Computed values

Ta3V(PO4)6 (P1, No. 1)
functional: r2SCAN+U shifted to the HSE06 gap
index of refraction at 589 nm for light polarized 45° from the c-axis: 1.72
principal refractive index at 589 nm (32° from b): 1.73
refractive index at 589 nm in a direction 3° from the a axis: 1.74

CdSiAsP (Cc, No. 9)
functional: r2SCAN
absolute value of the nuclear quadrupole coupling constant of arsenic: 102 MHz
position of the highest-frequency peak in the arsenic NQR spectrum: 55.8 MHz
electric field gradient Vzz at P: -4.96 ×10²¹ V/m²
quadrupole asymmetry parameter for phosphorus: 0.89

KLiWBr6 (P-31c, No. 163)
functional: HSE06
computed bandgap: 1.05 eV

Ho6WO12 (R-3, No. 148)
functional: r2SCAN
average Ho Bader charge: 2.20 e
average W Bader charge: 3.17 e
average O Bader charge: -1.36 e

HoRhGe2 (Immm, No. 71)
functional: r2SCAN
minimum Rh–Ge interatomic distance: 2.43 Å
distance between nearest germanium atoms: 2.45 Å
minimum Ho–Ge interatomic distance: 2.94 Å
minimum Ho–Rh interatomic distance: 3.15 Å

MnFeAs (P-62m, No. 189)
functional: r2SCAN
maximum spin moment within an atomic sphere: 3.74 Bohr magnetons
experimental value: MnFeAs (P4/nmm): ordered moment 3.6 μB (for Mn, neutron diffraction)

Sr3NdTi4O12 (Pm, No. 6)
functional: r2SCAN+U
enthalpy of formation: -3.48 eV atom⁻¹

Ti4WGa3 (I4/mmm)
functional: r2SCAN
n(Ti 3d) per atom summed over filled states: 2.9
titanium 3d band centre (filled states only, Fermi level at zero): -2.04 eV
n(W 5d) per atom summed over filled states: 5.1
tungsten 5d band centre (filled states only, Fermi level at zero): -2.31 eV
n(Ga 4s) per atom summed over filled states: 1.1
gallium 4s band centre (filled states only, Fermi level at zero): -7.43 eV

zinc gallate spinel
functional: r2SCAN
n(Zn 3d) per atom summed over filled states: 9.9
occupied Zn 3d band centre relative to the VBM: -3.80 eV
n(Ga 4s) per atom summed over filled states: 0.5
occupied Ga 4s band centre relative to the VBM: -5.34 eV
n(Ga 4p) per atom summed over filled states: 0.7
occupied Ga 4p band centre relative to the VBM: -3.33 eV

Y2Rh12Si7 (P-3)
functional: r2SCAN
CIELAB lightness L*: 80
CIELAB a*: 0.00
CIELAB b*: 4
chroma in the CIE L*a*b* colour space: 4

HS2IO8 (P2_1/c, No. 14)
functional: r2SCAN+rVV10
computed bandgap: 3.31 eV

SrPt2Au4 (I4/mmm, No. 139)
functional: r2SCAN
Im ε_inter at ħω = 0.5 eV: 28
Im ε_inter at ħω = 0.75 eV: 41
Im ε_inter at ħω = 1 eV: 39
Im ε_inter at ħω = 1.25 eV: 34
Im ε_inter at ħω = 1.5 eV: 22
Im ε_inter at ħω = 2 eV: 17

PbTmCuSe3 (Pnma)
functional: r2SCAN
n(Se 4p) per atom summed over filled states: 4.7
occupied Se 4p band centre relative to the VBM: -2.84 eV

YAu4Zn2 (I4/mmm, No. 139)
functional: r2SCAN
computed bandgap: 0.00 eV

Cs8Bi2Te (Immm, No. 71)
functional: r2SCAN shifted to the HSE06 gap + spin-orbit coupling
refractive index in the long-wavelength limit: 2.63
ion-clamped dielectric constant: 6.90
refractive index n (λ = 589 nm): 3.11
zero-frequency electronic birefringence Δn(0): 0.080
optical anisotropy Δn (589 nm): 0.338
direct absorption edge (α = 1 μm⁻¹): 0.95 eV

MgZn2Br6·6H2O (Immm)
functional: r2SCAN+rVV10
enthalpy of formation: -1.17 eV atom⁻¹

ordered Hf0.5Ti0.5SiO4 (I-4m2, No. 119)
functional: r2SCAN
splitting of the top two valence bands: 0.21 eV

NbCoRhGa (F-43m, No. 216)
functional: r2SCAN
Nb 4d PDOS at EF (states/eV/Nb atom): 0.24
Co 3d PDOS at EF (states/eV/Co atom): 0.094
Rh 4d PDOS at EF (states/eV/Rh atom): 0.092
Ga 4s PDOS at EF (states/eV/Ga atom): 0.001
Ga 4p PDOS at EF (states/eV/Ga atom): 0.043

C10H14Cl2N2O2Pd (P-1, No. 2)
functional: r2SCAN+rVV10
mean N Bader volume: 10.7 Å³
mean H Bader volume: 6.1 Å³
mean Pd Bader volume: 17.9 Å³
mean C Bader volume: 9.7 Å³
mean O Bader volume: 13.5 Å³
mean Cl Bader volume: 31.2 Å³

Tl4Nd3BiS8 (R-3m, No. 166)
functional: r2SCAN+rVV10
enthalpy of formation: -1.39 eV atom⁻¹

Li2CmMo4PoO16 (P-4, No. 81)
functional: r2SCAN
average Li Bader charge: 0.94 e
mean net atomic charge of curium from Bader analysis: 2.26 e
average Mo Bader charge: 2.70 e
average Po Bader charge: 2.51 e
average O Bader charge: -1.09 e

Ba8P4OF2 (I4/mmm)
functional: r2SCAN + spin-orbit coupling
r²SCAN energy gap with spin-orbit interaction: 0.77 eV

CsNaTiTe3 (C2/c, No. 15)
functional: r2SCAN+rVV10
n(Cs 5p) per atom summed over filled states: 6.0
occupied Cs 5p band centre relative to the VBM: -8.61 eV
n(Ti 3d) per atom summed over filled states: 2.7
occupied Ti 3d band centre relative to the VBM: -2.13 eV
n(Te 5s) per atom summed over filled states: 1.8
occupied Te 5s band centre relative to the VBM: -10.58 eV

Sc2IrO6 (P4_2/mnm, No. 136)
functional: r2SCAN
elastic stiffness constant C11: 235 GPa
elastic stiffness constant C12: 188 GPa
elastic stiffness constant C13: 135 GPa
elastic stiffness constant C33: 380 GPa
elastic stiffness constant C44: 81.9 GPa
elastic stiffness constant C66: 172 GPa

ZnIn2Bi (P4/mmm, No. 123)
functional: r2SCAN+rVV10
bare Drude plasma energy: 8.80 eV
lowest unscreened intraband plasma energy over electric-field directions: 7.38 eV
lowest plasmon energy ħω_pl: 11.46 eV
negative of the ratio of the real to the imaginary part of the permittivity at 633 nm: 1.9
solar absorptance at zero transmittance: 14 %
fraction of daylight transmitted by a 10-nm-thick film: 12 %

Ca5P3F (P6_3/mcm, No. 193)
functional: r2SCAN
electric field gradient Vzz at P: -1.72 ×10²¹ V/m²
quadrupole asymmetry parameter for phosphorus: 0.84
electric field gradient Vzz at F: 2.39 ×10²¹ V/m²
quadrupole asymmetry parameter for fluorine: 0.00

Rb3PaNp2Se6 (C2/m, No. 12)
functional: r2SCAN+rVV10
computed energy gap including spin-orbit interaction: 0.00 eV

In4Ga5Sn (P4/nmm, No. 129)
functional: r2SCAN
D(EF) with spin-orbit interaction: 0.42 per eV per atom

CsIn2Cl3 (Pmc2_1, No. 26)
functional: HSE06
computed smallest direct band-gap energy Eg,dir: 2.80 eV
computed energy gap including spin-orbit interaction: 2.25 eV

ZrTi2NbN4 (P2/m, No. 10)
functional: r2SCAN
absolute value of the nuclear quadrupole coupling constant of niobium: 8.33 MHz
position of the highest-frequency peak in the niobium NQR spectrum: 1.32 MHz

HfPd12Sn3 (P4/mmm)
functional: r2SCAN
average Hf Bader charge: 1.86 e
average Pd Bader charge: -0.37 e
average Sn Bader charge: 0.86 e

ScRhPdZn (F-43m, No. 216)
functional: r2SCAN
bare Drude plasma energy: 3.98 eV
lowest plasmon energy ħω_pl: 12.92 eV
negative of the ratio of the real to the imaginary part of the permittivity at 633 nm: 0.23
solar absorptance at zero transmittance: 41 %
fraction of daylight transmitted by a 10-nm-thick film: 31 %
⟨ε2^inter⟩ (800–2500 nm): 38